Computed values

1. rhombohedral InAgAsCl (R3m): MACE-MPA-0 (machine-learned potential) G_VRH 11.08 GPa, modulus of elasticity (Hill average) 30.12 GPa, elastic tensor component C11 55.27 GPa, elastic tensor component C12 25.86 GPa, elastic tensor component C13 23.90 GPa, elastic tensor component C33 63.87 GPa
2. trigonal HfSiC2 (P3m1): GGA-PBE formation enthalpy -0.09 eV atom⁻¹
3. orthorhombic NbTi2Al6 intermetallic (C222): PET-OMat-S (machine-learned potential) volume 16.9 A^3/atom
4. OsPAs (Pmn21): GGA-PBEsol volume 15.7 A^3/atom